Calculated properties

Compound; Symmetry; Case; Theory; Density of electronic states g(E) within roughly 0.2 eV on either side of the Fermi level [states/eV per atom]; Average electron speed at the Fermi level [10⁵ m/s]; E_strained − E_unstrained [meV/atom]; Average in-plane normal stress (+ tensile, − compressive) [GPa]
NiAs-type AlAs; P63/mmc; -1.2% biaxial strain in the (0001) plane; r²SCAN-L; 0.207; 6.038; 2.442; -1.621